Simulation summary

formula; case; method; remark; energy change on adsorption of the intact molecule (negative if bound) [eV]
a-SiO2 (4.1 OH/nm²); W(CO)6 adsorbed, slab cell with a surface area of 1.45 nm²; optB88-vdW//r2SCAN+rVV10; "not checked against measurements; one patch of a glass that a learned potential made; the slab has a lower form"; -0.96